Task: estimate the r2SCAN result for an O atom (bonded to 1 Ga and 3 Zn; 2.94 Å from the defect) at an O vacancy holding one H (charge -1; as H on metal; the missing O was bonded to 1 In, 1 Ga and 1 Zn; nearest metals In at 1.6 Å, Ga at 1.7 Å, Zn at 2.5 Å, Zn at 2.7 Å and Ga at 3.7 Å) in non-crystalline InGaZnO₄ (remark: such values missed their lab check; a learned potential made the glass; metals trap two of the electrons, and in HSE06 such forms are almost never as stable as charge +1).
Answer: quadrupole coupling C_Q of ¹⁷O -2.15 MHz and field-gradient asymmetry η 0.06

Q: What does r2SCAN with HSE06 band edges give for Gd on C's site in 4H-SiC (space group P63mc) (on the 2a site with 4 Si neighbours at a mean 1.89 Å, in the growth that favours it most, with chemical potentials relative to the elements of -1.19 eV for Gd and 0 eV for C) (remark: an unsure finite-size correction; not converged with the cell's size; the guest's 4f shell is frozen; not checked against measurements)?
A: The formation energy with Fermi level at valence band top (charge +5) is 5.54 eV.

Task: estimate the r2SCAN with HSE06 band edges result for Ge at the Al position in ordered In₀.₁₂₅Al₀.₈₇₅N (space group #8) (an ordered alloy, on the 4b site with 4 N neighbours at a mean 1.89 Å) (remark: a further charge may be stable; this method missed its lab check).
Answer: highest stable charge 1 e and lowest stable charge 0.00 e

Task: estimate the r2SCAN+rVV10//rev-vdW-DF2 result for the reaction Ta((CH3)3CN)(N(CH3)2)3(NH2)* → Ta((CH3)3CN)(HN(CH3)2)(N(CH3)2)2(NH)* on N-terminated ε-TaN(10-11) (remark: this method puts whole depositions too far uphill).
Answer: reaction energy (each species adsorbed separately) -0.01 eV

Q: What does transition-state theory on rev-vdW-DF2//r2SCAN+rVV10 give for the reaction BuSH → SBu* + H* (by S-H scission; BuSH = butanethiol) on clean molybdenum (110) surface (1.12 nm² cell, gas at 10 Pa) (remark: this method missed its lab check on sticking probabilities)?
A: The log10 of the net rate per site in s⁻¹, ignoring competing reactions (150 °C) is 4.4, the log10 of the net rate per site in s⁻¹, ignoring competing reactions (250 °C) is 4.4, the log10 of the net rate per site in s⁻¹, ignoring competing reactions (350 °C) is 4.3 and the log10 of the net rate per site in s⁻¹, ignoring competing reactions (450 °C) is 4.3.

Task: estimate the optB88-vdW//rev-vdW-DF2 result for the reaction Ru(C6H6)(chd)* → Ru(cyclo[CH2CHCHCHCHCH])(C6H6)* + H* on Ru(0001) precovered with 7.5 NH per nm² (1.59 nm² cell, chd: 1,3-cyclohexadiene) (remark: the same calculation in rev-vdW-DF2 missed its lab check on clean surfaces' barriers; any barrier to entering the layer is left out).
Answer: energy of the transition state relative to the gas-phase reactant -0.02 eV

Task: estimate the PBEsol on HSE06 geometries result for a vacancy of Hf next to a vacancy of O in HfO2 (space group Pca21) (charge -3, spin 1/2, on the O site with 3 Hf at a mean 2.10 Å, about C1 symmetry, nucleus: O with 4 Hf at 2.11 to 2.30 Å, 2.22 Å from the atom with the most spin) (remark: the electron may be partly the host's own).
Answer: isotropic ¹⁷O hyperfine coupling a -18.4 MHz, axial ¹⁷O hyperfine coupling b (A∥ = a + 2b) -4.98 MHz, quadrupole coupling eQVzz/h of ¹⁷O -1.18 MHz and net spin on the atom (in its Voronoi cell) 0.080 electrons

Task: estimate the PBE0-D3(BJ)//ωB97X-D3(BJ) result for the gas-phase dissociation InMe2(NEtMe) → InMe2 + NEtMe (remark: not checked against measurements).
Answer: bond dissociation energy at 0 K 2.51 eV

Task: estimate the r2SCAN on r2SCAN+rVV10 geometries result for a free-standing (010) film of 8 cation layers cut from polar orthorhombic (Pca21) ZrO2 (polar axis c, with 2 H2O taken up on each face per 27 Å² cell) (remark: the same calculation in r2SCAN+rVV10 missed its lab check).
Answer: surface energy (mean of both faces, relative to the crystal and free H2O at 0 K) -0.2 J/m² and energy change from the bare film (per H2O taken up, negative if favorable) -1.695 eV

Q: What does ωB97M-V//r2SCAN+rVV10 give for the reaction MoO2Cl* → MoO2* + Cl* (further dissociation; following MoO2Cl2 → MoO2Cl* + Cl*; the grafted Mo is bonded to two O of the surface) on bare (10-10)-oriented wurtzite ZnO substrate (1.34 nm² cell) (remark: not checked against measurements)?
A: The activation barrier is 0.47 eV and the reverse barrier is 0.15 eV.

Q: What does r2SCAN ΔSCF on r2SCAN+rVV10 geometries give for a C atom (bonded to 3 H and C) of intact adsorbed MeCHO on dried amorphous SiO₂ surface with strained, exposed Si and a free OH density of 1.4 nm⁻² (coverage 0.69 per nm²) (remark: its lab check passed, but had no case like this; one small patch, and a learned potential made the glass; the surface is metastable, as it has a lower form; at best metastable, as a reacted form is lower; less sure, as electrons probably drifted into a level that the hole pulls down)?
A: The core-level C 1s binding energy (from the vacuum level of the adsorbate-free surface, calibrated to one measured line) is 292.03 eV.

Q: What does ωB97M-V//ωB97X-D3(BJ) give for the gas-phase dissociative ionization e⁻ + GaH(OMe)2 → GaH(OMe) + OCH3⁺ (rearranged) + 2 e⁻ (remark: not checked against measurements)?
A: The thermochemical threshold energy at 0 K is 10.97 eV.

Q: What does RPBE on rescaled r2SCAN geometries give for a free-standing 4.95 nm thick (111) film of Al₃Sc (scandium trialuminide) (space group #221) (21 atomic layers)?
A: The density of states at the Fermi level is 0.342 states/(eV atom).

Q: What does LDA give for monoclinic HfO₂ (P21/c) alloyed with La and Ta at 6.25% and 6.25% of the metal sites, respectively (stress-free, one quasi-random Hf28La2Ta2O64 cell) (remark: not checked against measurements)?
A: The energy relative to the polar Pca21 phase is -28.3 meV per formula unit.

Task: estimate the optB88-vdW//rev-vdW-DF2 result for the reaction SiF2CH3* → SiFCH3* + F* on Si-terminated tetragonal WSi2(112) (remark: not checked against measurements).
Answer: reaction energy (each species adsorbed separately) -0.11 eV

Task: estimate the HSE06 result for an O vacancy with added H near the interface of amorphous Al2O3 on amorphous In3GaZn2O8 (0.4 Å into the amorphous Al2O3 from interface 2) (remark: one site in one model; the passivant doesn't stay bonded at the defect; a nearby site is lower; a lower state of another sort isn't counted; includes a wider rearrangement of the stack; its depth differs with its charge; this method missed its lab check).
Answer: transition level above valence band of amorphous In3GaZn2O8 (+3/+1) 2.22 eV

Task: estimate the transition-state theory on optB88-vdW//r2SCAN+rVV10 result for the reaction MoO2Cl2 → MoOCl2* + O* at a full inhibitor layer of (dimethylamino)trimethylsilane (bound by SiMe3(NMe2) → SiC5H14N* + ½ H2; 2.0 per nm²) on clean cobalt (0001) surface (1.47 nm² cell, gas at 10 Pa) (remark: not checked against measurements; its electronic state is in doubt; the product can fall back, so it assumes a further step that takes 1 s; with estimated vibrations).
Answer: log10 of the net rate per site in s⁻¹, ignoring competing reactions (250 °C) -7.4, log10 of the net rate per site in s⁻¹, ignoring competing reactions (400 °C) -5.7 and log10 of the net rate per site in s⁻¹, ignoring competing reactions (550 °C) -4.7

Task: estimate the PBE0-D3(BJ) result for the gas-phase reaction SiH2Br2 + H2O → SiHBr2(OH) + H2.
Answer: reaction enthalpy at 298 K -87.6 kJ/mol and reaction entropy at 298 K and 1 bar -24 J/(mol K)

Task: estimate the r2SCAN result for a free-standing 0.8 nm thick (0001) film of MoP (molybdenum phosphide) (space group #187) (5 atomic layers, both faces Mo-terminated, with 5.5 O atoms/nm² adsorbed in an ordered layer on the top face, 300 K, current along [11-20], by projection on atomic spheres).
Answer: share of the ballistic conductance (on the adsorbed O) 1.0 %, share of the ballistic conductance (layer 1 from the top, Mo) 29.7 %, share of the ballistic conductance (layer 2 from the top, P) 0.6 %, share of the ballistic conductance (layer 3 from the top, Mo) 34.7 %, share of the ballistic conductance (layer 4 from the top, P) 1.0 % and share of the ballistic conductance (layer 5 from the top, Mo) 33.1 %

Q: What does rev-vdW-DF2 give for CH3C(O)NCH2 adsorbed on Ni(111) (remark: this method missed its lab check)?
A: The adsorption energy (negative if bound) is -2.19 eV and the formation energy (against CH4(g), NH3(g), H2O(g) and H2(g)) is 2.76 eV.

Task: estimate the r2SCAN-D4//ωB97X-D3(BJ) result for gaseous RuF2⁺ (quartet, cation of: ruthenium difluoride).
Answer: electronic energy of the sextet relative to the quartet 0.10 eV

Q: What does ωB97M-V//ωB97X-D3(BJ) give for gaseous Si(OCH2)(OCH3)2(CH2CH2CH3)?
A: The ground-state spin multiplicity is 2.

Task: estimate the transition-state theory on optB88-vdW//r2SCAN+rVV10 result for MoCl5 adsorbed on a full inhibitor layer of aniline (bound by aniline + OH* → C6H6N* + H2O; 3.9 per nm²) on amorphous Ta2O5 with 4.7 OH per nm² (1.27 nm² cell, gas at 10 Pa) (remark: not checked against measurements; its electronic state is in doubt; one patch of a glass that a learned potential made; the adsorbed precursor is ionized, so this holds only at about one per cell; the slab has a lower form; with estimated vibrations).
Answer: log10 of the equilibrium fractional coverage by the intact molecule, ignoring reactions (400 °C) -6.2

Task: estimate the ωB97M-V//ωB97X-D3(BJ) result for the gas-phase dissociative ionization e⁻ + InCl2(dmae) → InCl2⁺ + dmae + 2 e⁻ (dmae: 2-dimethylaminoethoxo) (remark: not checked against measurements).
Answer: thermochemical threshold energy at 0 K 12.11 eV